Q: What does r2SCAN give for ScMnFe [Imma]?
A: The N_3d(EF) of Sc in states/(eV·Sc atom) is 0.88, the N_3d(EF) of Mn in states/(eV·Mn atom) is 0.77 and the N_3d(EF) of Fe in states/(eV·Fe atom) is 0.83.

Q: What does r2SCAN give for NiRuZnAl intermetallic [F-43m]?
A: The N_3d(EF) of Ni in states/(eV·Ni atom) is 0.38, the N_4d(EF) of Ru in states/(eV·Ru atom) is 0.70, the N_3d(EF) of Zn in states/(eV·Zn atom) is 0.019 and the N_3p(EF) of Al in states/(eV·Al atom) is 0.13.

Q: What does r2SCAN give for Sr3Zn4Al2 intermetallic [C2/m]?
A: The N_4d(EF) of Sr in states/(eV·Sr atom) is 0.64, the N_3d(EF) of Zn in states/(eV·Zn atom) is 0.008 and the N_3p(EF) of Al in states/(eV·Al atom) is 0.67.

Q: What does r2SCAN give for CaNi5Sn3 [Cmcm]?
A: The N_3d(EF) of Ca in states/(eV·Ca atom) is 0.28, the N_3d(EF) of Ni in states/(eV·Ni atom) is 0.64, the N_5s(EF) of Sn in states/(eV·Sn atom) is 0.051 and the N_5p(EF) of Sn in states/(eV·Sn atom) is 0.42.

Task: estimate the r2SCAN result for HoRu4B4 [I41/acd].
Answer: N_5d(EF) of Ho in states/(eV·Ho atom) 0.55, N_4d(EF) of Ru in states/(eV·Ru atom) 1.26 and N_2p(EF) of B in states/(eV·B atom) 0.22

Q: What does r2SCAN give for Ti2FePt intermetallic [P4/mmm]?
A: The N_3d(EF) of Ti in states/(eV·Ti atom) is 0.58, the N_3d(EF) of Fe in states/(eV·Fe atom) is 0.34 and the N_5d(EF) of Pt in states/(eV·Pt atom) is 0.31.

Q: What does r2SCAN give for Ta7Mo intermetallic [C2/m]?
A: The N_5d(EF) of Ta in states/(eV·Ta atom) is 0.90 and the N_4d(EF) of Mo in states/(eV·Mo atom) is 0.56.

Task: estimate the r2SCAN result for Mg4In2Ga intermetallic [Immm].
Answer: N_5s(EF) of In in states/(eV·In atom) 0.10, N_5p(EF) of In in states/(eV·In atom) 0.33, N_4s(EF) of Ga in states/(eV·Ga atom) 0.052 and N_4p(EF) of Ga in states/(eV·Ga atom) 0.37

Q: What does r2SCAN give for Ti5Si3O [P63/mcm]?
A: The N_3d(EF) of Ti in states/(eV·Ti atom) is 0.84, the N_3p(EF) of Si in states/(eV·Si atom) is 0.068 and the N_2p(EF) of O in states/(eV·O atom) is 0.075.

Task: estimate the r2SCAN result for Sc5GeO5 [C2/m].
Answer: N_3d(EF) of Sc in states/(eV·Sc atom) 0.40, N_4s(EF) of Ge in states/(eV·Ge atom) 0.001, N_4p(EF) of Ge in states/(eV·Ge atom) 0.057 and N_2p(EF) of O in states/(eV·O atom) 0.020

Q: What does r2SCAN give for Cu3AsS [P21/m]?
A: The N_3d(EF) of Cu in states/(eV·Cu atom) is 0.26, the N_4s(EF) of As in states/(eV·As atom) is 0.017, the N_4p(EF) of As in states/(eV·As atom) is 0.82 and the N_3p(EF) of S in states/(eV·S atom) is 0.42.

Q: What does r2SCAN give for τ-Ni20Hf3B6?
A: The N_5d(EF) of Hf in states/(eV·Hf atom) is 0.61, the N_3d(EF) of Ni in states/(eV·Ni atom) is 0.64 and the N_2p(EF) of B in states/(eV·B atom) is 0.34.